DFT results

With r2SCAN, we obtain for Mo5SiTa6 (space group Immm, orthorhombic) a reflection dip wavelength λ_dip of 400 nm and a reflectivity at the dip wavelength of 53 %.